First-principles data

Crystal; Case; Method; Remark; Result
crystalline TaTi gate on amorphous Al₂O₃, with 7 O/nm² at the interface; -; DFT-r2SCAN; a learned potential made the glass; "Φ_m of the separated electrode 4.194 eV; unrelaxed W_sep 1.954 J/m2"
Ti₃Ir contact on InAlAs₂(001); -; r2SCAN with HSE06 band edges; this method failed its lab check; "n-type Schottky barrier height 0.75 eV; p-type Schottky barrier height 0.61 eV"
BeCu contact on 4H-SiC(0001); -; DFT-r2SCAN; -; interfacial energy γ 2.05 J/m2
In3Al on amorphous Al2O3; -; DFT-r2SCAN; "a learned potential made the glass; this method failed a lab check: effective work function on HfO₂"; effective work function of the metal on the dielectric 3.773 eV
I4/mmm MoSi2(001) on Pn-3m Ag2O(110); -; r2SCAN+rVV10; this method failed a lab check: work of separation; W_sep 3.44 J/m2
NiGe(010)/Ge(001) interface with B substituted for Ge; areal density 1.55 × 10¹⁴ cm⁻²; DFT-r2SCAN; "an idealized interface; this method failed its lab check"; "interface segregation energy E_seg with respect to bulk Ge -0.76 eV; E_seg (relative to bulk NiGe) -0.74 eV; energy to move the dopant from the germanium interior to the NiGe interior -0.01 eV"
Ni₂In₃(10-10) deposited on ZnSe(110); -; r2SCAN+rVV10; -; "shortest interatomic distance across the interface 2.34 Å; interfacial dipole -0.49 eV"
NbGa₃ contact on InGaP₂(001); -; r2SCAN with HSE06 band edges; this method failed its lab check; "n-type Schottky barrier height 0.79 eV; p-type Schottky barrier height 0.94 eV"
ScAl₃(111) deposited on SiO₂(101) (P4₁2₁2); -; r2SCAN+rVV10; -; "shortest interatomic distance across the interface 1.91 Å; interfacial dipole -1.98 eV"
ZrSe₂(0001)/LiF(100); -; r2SCAN+rVV10 with HSE06 band edges; -; "valence band offset E_v(film) − E_v(substrate) 3.48 eV; conduction band offset E_c(film) − E_c(substrate) -7.52 eV"
CoSn2 on InAlAs2(001); -; DFT-r2SCAN; -; interfacial energy γ 0.52 J/m2
PtO₂(110) deposited on PbSe(100); -; r2SCAN+rVV10; -; "W_sep 1.43 J/m2; shortest interatomic distance across the interface 2.32 Å; interfacial dipole 2.50 eV"